DFT results

Within PET-OMAD-S (machine-learned potential), Ag$_2$AlIn in Pmm2 is found to have a mixing enthalpy with respect to P$\bar{6}$m2 AgAl and P$\bar{6}$m2 AgIn of 28.72 meV atom⁻¹.